Calculated properties

[HSE06 hybrid DFT] alpha-aluminum oxide (R-3c, no. 167), (V_Al–Cl_O) defect complex, ground-state structure at each charge state q (remark: not checked against measurements): lowest principal elastic dipole moment at charge -2 and E_F = E_v (positive sign: defect expands the lattice) = 8.7 eV, median eigenvalue of P_ij for q = -2 and E_F = E_v (positive = lattice expansion) = 17.7 eV, maximum eigenvalue of the elastic dipole tensor P_ij for q = -2 and E_F = E_VBM (positive = expansive) = 28.8 eV